Simulation summary

the decomposition of Si3H8* to SiH3SiHSiH3* and H* on the Sc/Si-terminated (010) surface of ScSi indexed with c < a < b was studied in rev-vdW-DF2 (remark: it probably has a faster way to split), where its Si-H distance in the transition state (breaking bond) equals 2.05 Å, its magnitude of the transition state's imaginary frequency (rigid slab) equals 429 cm-1, its net Bader charge on the adsorbate in the transition state equals -1.26 e and its zero-point correction to the forward barrier equals -0.04 eV.
Within r2SCAN+rVV10, an N atom (in C8H25N4Sn; bonded to 2 C and Sn) of reacted Sn(NMe2)4 (turned into C8H25N4Sn (with H from the slab, on Hf and O)) on monoclinic HfO2(001) hydroxylated to 7.6 bridged OH groups/nm² (areal coverage of 0.95 per square nanometer) (remark: other products may be lower) is found to have a bond length N-C of 1.44 Å, a bond length N-Sn of 2.08 Å and a height above the adsorbate-free surface's top heavy atom of 3.7 Å.
the gas-phase ion-pair formation e⁻ + Mg(OH)(acac) → Mg(acac)⁺ + OH⁻ + e⁻ (acac: acetylacetonato) was studied in CCSD(T)//ωB97X-D3(BJ) (remark: not checked against measurements), where its thermochemical threshold energy at 0 K equals 9.11 eV.
Within rev-vdW-DF2, COOH adsorbed on the Ir(111) surface with 3.1 preadsorbed acetylacetonate ligands per nm² (1.61 nm² cell, acac: acetylacetonate) (remark: an adsorbed state may be short-lived; the layer has a lower arrangement that the search missed; the search may have missed a lower arrangement of the layer) is found to have a net Bader charge on the adsorbate of -0.37 e, a work function change on adsorption of -0.17 eV and a highest harmonic wavenumber of the adsorbate of 3479 cm-1.
A Ru substitutional on In in cubic In2O3 (6-fold O-coordinated In site, mean distance 2.18 Å, total magnetic moment 2 μB for q = +1 and 1 μB for q = 0) was studied in HISS (remark: such values missed their lab check), where its relaxation energy (charge +1, from the geometry of charge 0) equals 0.85 eV, its Huang Rhys factor (charge +1, from the geometry of charge 0) equals 15, its effective phonon energy (charge +1, along the +1/0 configuration coordinate) equals 51 meV, its relaxation energy (charge 0, from the geometry of charge +1) equals 0.86 eV, its Huang Rhys factor (charge 0, from the geometry of charge +1) equals 16 and its effective phonon energy (charge 0, along the +1/0 configuration coordinate) equals 48 meV.
Hf(N(CH3)2)4(g) + HCOOH(g) → Hf(N(CH3)2)3(HCOO)(g) + HN(CH3)2(g) was studied in PBE0-D3(BJ)//ωB97X-D3(BJ) (remark: the same calculation in ωB97M-V missed its lab check on transition metals' reaction enthalpies), where its reaction enthalpy at 298 K equals -100.1 kJ/mol.
The ligand transfer F* + SiF2Cl2 → Cl* + SiF3Cl, which hands Cl to a top La atom (originally bonded to 9 F) on LaF3(0001) facet (1.33 nm^2 surface supercell) was studied in HSE06-D3(BJ)//r2SCAN+rVV10 (remark: not checked against measurements; other bonds change too), where its reaction energy (from the separated reactants to the separated products) equals -0.78 eV, its reaction energy (from the separated reactants to the adsorbed products, before desorption) equals -1.28 eV and its desorption energy of the gaseous product equals 0.50 eV.
Within LAK on r2SCAN geometries, an O atom (bonded to 2 In and 2 Zn; 3.10 Å from the defect) at an O vacancy holding two H (charge +2; as one H on metal and a hydroxyl; the missing O was bonded to 2 In and 2 Zn; nearest metals Zn at 1.9 Å, In at 2.2 Å, In at 2.5 Å, Zn at 2.6 Å and Ga at 3.3 Å) in amorphous In-Ga-Zn oxide (In:Ga:Zn = 1:1:2) (remark: such values missed their lab check; a learned potential made the glass) is found to have a quadrupole coupling C_Q of ¹⁷O of 2.16 MHz.
Te on P's site next to a vacancy of Ga in zinc-blende GaP (F-43m) (in its lowest form at each charge) was studied in DD-r2SCAN (remark: not checked against measurements), where its lowest principal value of the elastic dipole (positive if it expands the crystal) (charge -2, Fermi level at the valence band top) equals -2.3 eV, its middle principal value of the elastic dipole (positive if it expands the crystal) (charge -2, Fermi level at the valence band top) equals 1.0 eV and its highest principal value of the elastic dipole (positive if it expands the crystal) (charge -2, Fermi level at the valence band top) equals 1.0 eV.
rock-salt ZnO co-doped with 16.7 at.% Li and 16.7 at.% In (cation basis) (cell and ions relaxed to zero stress, single Zn32Li8In8O48 SQS cell) was studied in DFT (PBEsol) (remark: the same calculation in HSE06 missed its lab check), where its calculated band gap (counting any defect levels) equals 0.94 eV.
gaseous Sb(OEt) (name: ethoxoantimony) was studied in binary-encounter-Bethe (BEB) theory on G0W0 levels//ωB97X-D3(BJ) (remark: not checked against measurements), where its total electron-impact ionization cross section at 50 eV equals 12.1 Å², its total electron-impact ionization cross section at 70 eV equals 12.5 Å², its total electron-impact ionization cross section at 100 eV equals 11.9 Å², its total electron-impact ionization cross section at 200 eV equals 9.25 Å², its total electron-impact ionization cross section at 500 eV equals 5.34 Å² and its total electron-impact ionization cross section at 1000 eV equals 3.22 Å².
interstitially incorporated Ni in amorphous La2Hf2O7 (q = 0, cell-to-cell mean) was studied in HSE06 on r2SCAN geometries (remark: not checked against measurements; a learned potential made the glass; an electronic state is unsure), where its barrier to migrate 10 Å from its lowest site equals 1.61 eV.
Within rev-vdW-DF2 on r2SCAN+rVV10 geometries, the reaction Si-O + NH3 → Si-NH2 + H-O of one molecule with one Si-O bond in densified SiO2 glass (single 1.64 Å bond picked for low TS energy, attacked Si 4-fold coordinated by O, leaving O 2-fold coordinated by Si, bond angle at that O 122°) (remark: not checked against measurements; the glass is a bond-switching model) is found to have an energy of the molecule beside the bond before it reacts (relative to the free gas and the empty glass) of -0.33 eV.
Within r2SCAN+rVV10, the 6-cation-layer free-standing (001) slab of α-PbO2-structured TiO2 (Pbcn) (indexed with a = 4.5 Å, b = 5.5 Å, c = 4.9 Å, (2×1) slab, each surface with 2 adsorbed HF per 50 Å²) (remark: not checked against measurements) is found to have a surface energy (mean of both faces, relative to the crystal and free HF at 0 K) of 0.27 J/m2 and an energy change from the bare film (per HF taken up, negative if favorable) of -1.981 eV.
Within harmonic transition-state theory on RPBE//rev-vdW-DF2, F transfer from adsorbed CH3F to the Ni/Si-terminated NiSi(010) surface (unit cell with b < a < c) to give CH3* and F* (remark: a structure isn't fully relaxed; the reactant is unbound in this method, so this means little) is found to have a log10 of the forward rate constant in s⁻¹ (200 °C) of 5.8, a log10 of the forward rate constant in s⁻¹ (300 °C) of 7.0 and a log10 of the forward rate constant in s⁻¹ (400 °C) of 7.8.
Within PBEsol on HSE06 geometries, Hf on Y's site next to Zr on Y's site in cubic Y2O3 (Ia-3) (charge +1, spin 1/2, on the Y site with 6 O at a mean 2.28 Å and the Y site with 6 O at a mean 2.28 Å, about C1 symmetry, nucleus: Zr with 6 O at 2.11 to 2.26 Å, part of the defect and with the most spin) (remark: not checked against measurements) is found to have a quadrupole coupling eQVzz/h of ⁹¹Zr of -29.3 MHz.
The C-vacancy pair (C_{i}–Vac_{Al}) in tetragonal Al3Hf (I4/mmm, tetragonal) (vacancy on the 4d Al site, in a hole beside the vacant site, D022 structure) was studied in RPBE (remark: not checked against measurements), where its formation energy relative to that of C's most stable site (extreme Al-rich limit, where a native defect costs no energy) equals 2.21 eV, its formation energy relative to that of C's most stable site (extreme Hf-rich limit, where a native defect costs no energy) equals 1.49 eV and its formation energy relative to that of C's most stable site (chemical potentials midway between their two extremes) equals 1.85 eV.
Within optB88-vdW//rev-vdW-DF2, the elementary step *CH3CH2OH → *CH3CHOH + *H on Ru(0001) in the presence of 1.9 adsorbed MeCp per nm² (cell cross-section 1.59 nm^2) (remark: the same calculation in rev-vdW-DF2 missed its lab check on clean surfaces' barriers; any barrier to entering the layer is left out) is found to have an energy of the transition state relative to the gas-phase reactant of 0.17 eV.
Within PBEsol ΔSCF on r2SCAN+rVV10 geometries, a surface N atom (bonded to 3 Al, and to Hf of the adsorbate; 0.1 Å above the adsorbate-free surface's top heavy atom) beside intact adsorbed Hf(NEtMe)4 on bare AlN(10-10) (coverage 0.59 per nm²) (remark: its lab check passed, but had no case like this; partly dissociated, with a bond stretched by over 18%; at best metastable, as a reacted form is lower) is found to have a core-level N 1s binding energy (from the vacuum level of the adsorbate-free surface, calibrated to one measured line) of 401.73 eV and a core-level N 1s binding-energy shift (relative to the substrate's own line) of 0.37 eV.
Within r2SCAN meta-GGA, dissolved Fe in NbAl3 (I4/mmm) (rich limits set by the pure elements or spontaneous vacancies, ignoring other compounds) (remark: this method missed its lab check) is found to have an equilibrium activation energy of diffusion by Al vacancies, from its most stable site (Nb-rich) of 3.10 eV and an equilibrium activation energy of diffusion by Al vacancies, from its most stable site (Al-rich) of 5.14 eV.
Within transition-state theory on RPBE//r2SCAN+rVV10, the reaction B-N-H* + AlMe3 → B-N-AlMe2* + CH4 (next cycle's ligand exchange; following N-H* + BCl3 → N-BCl2* + HCl and then N-BCl2* + NH3 → N-BCl(NH2)* + HCl and then N-BCl(NH2)* + NH3 → N-B(NH2)2* + HCl; the grafted B is bonded to one NH of the surface) on β-Si3N4(0001) with 6.0 NH2 and 6.0 NH per nm² (1.50 nm² cell) (remark: r2SCAN+rVV10 missed its lab check on barriers) is found to have a log10 of the rate of crossing the barrier in s⁻¹ (from the gas at 1 Torr, per free site, 200 °C) of -8.4, a log10 of the rate of crossing the barrier in s⁻¹ (from the gas at 1 Torr, per free site, 300 °C) of -7.1, a log10 of the rate of crossing the barrier in s⁻¹ (from the gas at 1 Torr, per free site, 400 °C) of -6.2, a log10 of the rate constant of crossing the barrier in s⁻¹ (from the adsorbed state, 100 °C) of -2.3, a log10 of the rate constant of crossing the barrier in s⁻¹ (from the adsorbed state, 200 °C) of 1.0 and a log10 of the rate constant of crossing the barrier in s⁻¹ (from the adsorbed state, 300 °C) of 3.1.
The N-vacancy pair (N_{C}–Vac_{C}) in 4H-SiC (hk configuration on C sites, total magnetic moment 1 μ_B for q = +2 and 0 μ_B for q = +1) was studied in r2SCAN + one-dimensional multiphonon theory with HSE06 coupling (remark: a lower electronic state was found; the pair isn't bound at some charges; the carrier changes its orbital on the way; such values missed their lab check badly, and real capture can be far faster), where its direct multiphonon capture cross-section at 300 K (hole capture at charge +1) equals 2.4e-18 cm².
Si on C's site near the interface of nitrided SiO2 on the polar faces of 4H-SiC (0.7 Å into the 4H-SiC from interface 1, the Si face, (0001), of 4H-SiC against nitrided SiO2, at a site bonded to 4 Si) was studied in HISS (remark: one site in one model; includes a wider rearrangement of the stack; the same calculation in HSE06 missed its lab check), where its transition level above valence band of 4H-SiC (+2/+1) equals 0.21 eV and its transition level above valence band of 4H-SiC (+1/0) equals 1.79 eV.
interstitial O near the interface of Hf0.5Zr0.5O2/SiO2 on Si(001) (1.5 Å into the amorphous SiO2 from interface 2, the first interface of SiO2 with Hf0.5Zr0.5O2, bonded to 1 O + 1 Si at charge 0, bonded to 2 Si at charge -2, Fermi level at the VBM of Si, against O2 molecules) was studied in HISS (remark: one site in one model; the defect moves or rebonds away from this site; its depth differs with its charge; not checked against measurements), where its formation energy (charge -1) equals 1.47 eV.
An O atom (bonded to 3 In and 1 Zn; 2.80 Å from the defect) at an O vacancy holding one H (charge -1; as H on metal; the missing O was bonded to 3 In and 1 Zn; nearest metals In at 2.0 Å, In at 2.0 Å, Zn at 2.3 Å, In at 2.5 Å and In at 3.7 Å) in amorphous InGaZnO_x (In/Ga/Zn molar ratio 5/1/3) was studied in r2SCAN meta-GGA (remark: such values missed their lab check; a learned potential made the glass; it may ionize in a larger cell; metals trap two of the electrons, and in HSE06 such forms are almost never as stable as charge +1), where its quadrupole coupling C_Q of ¹⁷O equals 2.97 MHz and its field-gradient asymmetry η equals 0.38.
He trapped at a vacancy in Pt (Fm-3m) was studied in RPBE on rescaled r2SCAN geometries (remark: not checked against measurements; run without spin, though r2SCAN would give the crystal moments), where its log10 of the vacancies per host atom needed to trap half of the He (100 °C) equals -48.5, its log10 of the vacancies per host atom needed to trap half of the He (400 °C) equals -26.6 and its log10 of the vacancies per host atom needed to trap half of the He (800 °C) equals -16.4.
Within optB88-vdW on rev-vdW-DF2 geometries, an ordered monolayer of the thiol C10H5F17S (R-SH → RS* + ½ H2, R = 1H,1H,2H,2H-perfluorodecyl) on (0001) face of bare titanium (remark: not checked against measurements; r2SCAN+rVV10's magnetism here may be an artefact; a small difference, which magnifies errors; at one density or more, without spin, though the layer may be magnetic) is found to have a reaction energy per added molecule (on going from 2.25 to 2.69 per nm², negative if favourable) of -4.1 eV and a reaction energy per added molecule (on going from 2.69 to 3.37 per nm², negative if favourable) of -2.9 eV.
Within HSE06 on r2SCAN geometries, an O atom (bonded to 1 In, 2 Ga and 1 Zn; 3.22 Å from the defect) at interstitial H (charge -1; as a hydroxyl; nearest metals Ga at 2.4 Å, Ga at 2.4 Å, In at 2.8 Å, Ga at 2.9 Å and Ga at 3.0 Å) in amorphous InGaZnO_x (In/Ga/Zn molar ratio 1/2/1) (remark: such values missed their lab check; a learned potential made the glass; it may ionize in a larger cell; metals trap two of the electrons, and in HSE06 such forms are almost never as stable as charge +1; includes a lasting rearrangement of the glass) is found to have a quadrupole coupling C_Q of ¹⁷O of 2.12 MHz.
A C atom (bonded to 2 H, C and Si) of intact adsorbed Si(nPr)Cl3 on clean (110) surface of tungsten (areal coverage of 0.88 per square nanometer) was studied in RPBE ΔSCF on r2SCAN+rVV10 geometries (remark: not checked against measurements; at best metastable, as a reacted form is lower), where its core-level C 1s binding-energy shift (relative to C bonded to 2 H, C and Si in gaseous Si(nPr)Cl3, after adding the adsorbate-free surface's work function) equals -1.15 eV.
The etch step (*Ge)2(*GeH)Ge(OH) + H2O(g) → (*Ge)(*GeH)Ge(OH)2 + *GeH (H2O breaking the Ge-Ge back bond) on (2×1)-reconstructed Ge(100) surface with one OH/H pair on every dimer and all OH on the same side of the row (Ge with initial-state bonds to O at 1.80 Å and to Ge at 2.44, 2.45 and 2.52 Å, 2.45 Å bond cleaving, in a 1.28 nm² cell) was studied in r2SCAN+rVV10 (remark: its k-points omit Γ, so the gap may be too wide), where its highest occupied level of the slab (before the step, relative to vacuum) equals -5.08 eV and its lowest unoccupied level of the slab (before the step, relative to vacuum) equals -3.68 eV.
the gas-phase oxidative addition Rh(EtCp)(CO) + H2O → RhH(EtCp)(OH)(CO) was studied in ωB97M-V//ωB97X-D3(BJ) (remark: this method missed its lab check on activation energies), where its activation enthalpy at 298 K (from separated reactants, singlet path) equals 17.8 kJ/mol.
Within ωB97M-V/SMD//B3LYP-D4, the aqueous cleavage of the Si-C bond of Si(OH)3-CH3 (a cluster model of a low-k organosilicate) by water (no further explicit waters, etchant at 1 mol/L, an alternative to the lowest path found, dissociative path) (remark: this method missed its lab check) is found to have a Gibbs energy barrier at 25 °C (largest rise from the reactants or any minimum reached first) of 228.0 kJ/mol.